First-principles data

formula; symmetry; case; experiment; method; remark; result
alacranite (As₈S₉); -; interstitial Cl; -; the study of a defect in DD-RSH-CAM (with r2SCAN+rVV10's lattice and size correction); -; "EC − ED (DD-RSH-CAM) 1.80 eV; DD-RSH-CAM acceptor transition level of the defect relative to the valence band maximum 1.38 eV; DD-RSH-CAM depth of the defect's deepest level from the nearer band edge 1.38 eV"
Li₂GaBS₄; I4̄; -; -; G₀W₀@r2SCAN (with r2SCAN's spin-orbit coupling added); -; "calculated lowest direct G₀W₀ quasiparticle gap including SOC 4.72 eV; smallest vertical gap minus band gap by single-shot GW including spin-orbit effects 0.00 eV"
Cu₃Au₄(103); I4/mmm; -; -; RPBE; -; work function 4.61 eV
BiIn2S4; Imma; -; -; r2SCAN+rVV10; -; average volume per atom 25.6 Å³/atom
Ca₁₆HfGe₁₅N₃₂; I4̄; -; -; r2SCANh; -; magnetic moment 0.00 Bohr magnetons per atom
Fe3O4; Cmcm; -; Fe3O4 (spinel, Fd-3m): bulk modulus 184 GPa (powder, 298 K, isothermal, third-order Birch-Murnaghan fit, high-pressure X-ray diffraction); r2SCAN+U; -; bulk elastic modulus 197 GPa
RbCu2Se2; I4/mmm; -; -; r2SCAN+rVV10; -; "shear modulus μ 20 GPa; Young's modulus 52 GPa"
Si₂S(010); Cmcm; -; -; r2SCAN+rVV10; -; surface energy 0.14 J/m^2
Sc₃GeN; P4/mbm; -; -; r²SCAN; -; contribution of {001} to the surface area of the equilibrium crystal shape (ECS) 15 %
MgSnAsP; I2₁2₁2₁; interstitial F; -; a hydrogen-like model (on r2SCAN+rVV10's band mass); a hydrogen-like estimate; "EA − EV 0.04 eV; energy separation between the deepest defect level and the nearest band edge 0.04 eV"
zinc silicate phase IV; -; interstitial Ar; -; r²SCAN; -; "relaxation volume of one Ar interstitial 23.2 Å³; difference in total cell magnetic moment (with minus without one interstitial Ar atom) 0.00 μ_B"
CdBi₂(101); Pnnm; -; -; r2SCAN+rVV10; -; work function 4.09 eV
Sc4ON3; Cmmm; no spin; -; r²SCAN; -; average volume per atom 11.2 Å³/atom
Be₁₅TlGe₁₆P₃₂; P4̄; -; -; r²SCAN; -; E_form -0.29 eV atom⁻¹
SrCaLaBiO₆; Pc; neutral vacancy on the Bi sublattice; -; r²SCAN; -; vacancy-induced Δμ_tot 1 μ_B
NdAsTe; Pnma; -; -; r2SCANh; 4f levels left out; "calculated min. direct gap 0.57 eV; calculated band gap with SOC 0.51 eV"
Ag₂CdSiS₄; Pmn2₁; -; -; r2SCAN+rVV10; -; "calculated density 4.60 g/cm^3; energy relative to competing phases -8 meV per atom; cohesive energy (E_coh) 3.65 eV atom⁻¹"
ErNiO3; Pnma; -; -; r²SCAN; -; E_form -2.58 eV atom⁻¹
Y₇RhV₈O₃₂; I4̄; -; -; r2SCANh; -; average volume per atom 11.6 Å³/atom
Li₃YPt₂(011̄2); P3̄m1; -; -; r²SCAN; -; surface energy 0.87 J/m^2
Pt₂Al(610); Pmma; -; -; r²SCAN; -; surface energy 1.75 J/m^2
Ho₆HfTa₅N₁₂; P6̄2m; neutral vacancy on the N sublattice; -; r²SCAN; 4f moments left out; vacancy-induced Δμ_tot 0.00 μ_B
Sc₅Si₄(201); Cmce; -; -; r²SCAN; -; surface energy 1.47 J/m^2
beta-molybdenum diboride; -; -; MoB2 (phase not stated): Young's modulus 569 GPa; r²SCAN; -; "shear modulus μ 237 GPa; Young's modulus 567 GPa"
Zr3TaZn8; R3m; -; -; r²SCAN; -; magnetic moment 0.00 Bohr magnetons per atom
ZnMnGeO4; Pnma; -; -; HSE06; without LO-TO splitting; highest-frequency Γ mode without LO–TO splitting 783 cm^-1
Ti₄N₃(010); Cmmm; -; -; r²SCAN; -; surface energy 1.86 J/m^2
Zr₅RuSb₃(101̄0); P6₃/mcm; -; -; r²SCAN; -; work function 4.30 eV
Na₇Sr₈Mn₈TlH₄₈(21̄0); Imm2; -; -; r²SCAN; perhaps lowered by a distortion; surface energy 0.44 J/m^2
Ac(CN₂)Cl; P2₁/m; -; -; r2SCAN+rVV10; -; average volume per atom 17.1 Å³/atom
CuIn₈(PF₆)₇F₆; P1; -; -; r²SCAN; -; "shear modulus μ 4 GPa; Young's modulus 10 GPa"
Sc2RuHg; P4/mmm; -; -; r²SCAN; -; E_form -0.62 eV atom⁻¹